We ran r2SCAN on the Σ17 (223)[1-10] symmetric tilt grain boundary in bcc W and found that its nearest-neighbor W-W distance (shortest) is 2.47 Å.